Simulation summary

Within r2SCAN meta-GGA, Cu2UO2(AsO4)2 [C2/m] is found to have a hole mass (at 22° from [101]) of 2.5 m_e, a hole mass (along b) of 6.7 m_e and a hole mass (at 23° from c) of 38 m_e. RuPdAs6 [C2/m] was studied in r2SCAN meta-GGA, where its mean Bader charge (Ru) equals 0.02 e, its mean Bader charge (Pd) equals -0.12 e and its mean Bader charge (As) equals 0.02 e. Within r2SCAN meta-GGA, YAm2O6 [Immm] is found to have a states at Fermi level with spin-orbit coupling of 0.49 per eV per atom. Within HSE06 hybrid DFT, Na3V(CO3)(PO4) [P21/m] is found to have a calculated least direct gap of 3.22 eV. Within r2SCAN meta-GGA, V2Te3 [R-3c] is found to have a site moments (V) of 2.17 μB and a site moments (Te) of -0.20 μB. MnPt3Ga [C2/c] was studied in r2SCAN meta-GGA, where its mean Bader charge (Mn) equals 1.05 e, its mean Bader charge (Pt) equals -0.63 e and its mean Bader charge (Ga) equals 0.84 e. (C2H5N4)(NO3) [Cc] was studied in r2SCAN+rVV10, where its distance to the next valence band equals 0.00 eV. Within r2SCAN meta-GGA, BaCa2Zn [P4mm] is found to have a reflectance (450 nm) of 46 %, a reflectance (550 nm) of 65 %, a reflectance (633 nm) of 68 % and a reflectance (650 nm) of 68 %. Within r2SCAN meta-GGA, Sr2CaTeO6 [R-3] is found to have a gap slope with pressure of 72.2 meV/GPa, a calculated gap slope with log volume of -8.62 eV, a calculated least direct gap slope with log volume of -9.04 eV and a hydrostatic bulk modulus of 119 GPa. Within r2SCAN meta-GGA, FePd12In3 [P4/mmm] is found to have an electrons per atom (filled shells, In 5p) of 1.9 and a band centre from the Fermi level (filled shells, In 5p) of -3.63 eV. Within r2SCAN meta-GGA, LiBa2ReN4 [P21/m] is found to have an elastic constant (C11) of 113 GPa, an elastic constant (C12) of 38.8 GPa, an elastic constant (C13) of 52.7 GPa, an elastic constant (C22) of 157 GPa, an elastic constant (C23) of 33.7 GPa and an elastic constant (C33) of 96.4 GPa. WMo2Cl12 [P-31m] was studied in r2SCAN+U+rVV10 shifted to the HSE06 gap, where its calculated onset above band gap equals 0.13 eV, its onset of direct absorption at 10 per μm equals 2.29 eV, its direct absorption at 589 nm equals 5.5 per μm and its efficiency of an ideal solar cell 0.5 μm thick by direct absorption equals 26.5 %. Within HSE06 hybrid DFT, La3Pt2Si2N3 [I4/mmm] is found to have a calculated band gap of 0.0 eV. Within r2SCAN+SOC, Sr3SbBO3 [P63/mmc] is found to have a r2SCAN gap with the coupling of 2.44 eV. EuNiF5 [C2/c] was studied in r2SCAN+U shifted to the HSE06 gap, where its refractive index at 589 nm (at 26° from c) equals 1.48, its refractive index at 589 nm (at 26° from b) equals 1.49 and its refractive index at 589 nm (perpendicular to the bc plane) equals 1.75. Rb2PbHg2Se4 [C2/m] was studied in r2SCAN+rVV10, where its mean Bader charge (Rb) equals 0.81 e, its mean Bader charge (Pb) equals 0.96 e, its mean Bader charge (Hg) equals 0.34 e and its mean Bader charge (Se) equals -0.81 e. Ta4Ir2N [Fd-3m] was studied in r2SCAN meta-GGA, where its reflectance (450 nm) equals 46 %, its reflectance (550 nm) equals 53 %, its reflectance (633 nm) equals 58 % and its reflectance (650 nm) equals 60 %. Within r2SCAN meta-GGA, Sc4GeC2Sb [P-6m2] is found to have a calculated band gap of 0.0 eV. WAl3 [C2/m] was studied in r2SCAN meta-GGA, where its reflectance (450 nm) equals 52 %, its reflectance (550 nm) equals 51 %, its reflectance (633 nm) equals 49 % and its reflectance (650 nm) equals 49 %. Within r2SCAN meta-GGA, Na4HgPt3O8 [C2/m] is found to have a mean Bader basin volume (Na) of 8.1 Å³, a mean Bader basin volume (Hg) of 19.9 Å³, a mean Bader basin volume (Pt) of 15.4 Å³ and a mean Bader basin volume (O) of 12.6 Å³. SrPdCr2O8 [P-3] was studied in HSE06 hybrid DFT, where its calculated band gap equals 2.5 eV. Within r2SCAN meta-GGA, Sr2Cu2TeSF2 [P4mm] is found to have an electrons per atom (filled shells, S 3p) of 5.2, a band centre from the valence band top (filled shells, S 3p) of -4.05 eV, an electrons per atom (filled shells, F 2p) of 5.8 and a band centre from the valence band top (filled shells, F 2p) of -6.32 eV. Within r2SCAN meta-GGA, Cr2TiSe4 [C2/m] is found to have a mean Bader basin volume (Cr) of 11.0 Å³, a mean Bader basin volume (Ti) of 11.1 Å³ and a mean Bader basin volume (Se) of 27.3 Å³. Zn2InGa6 [C2/m] was studied in r2SCAN meta-GGA, where its interband ε2 (3 eV) equals 9.2 and its interband ε2 (5 eV) equals 2.1.